First-principles data

At the AM05 level, Mg2SiGeAs4 in No. 82 shows a mean electron mass of 0.09 electron masses.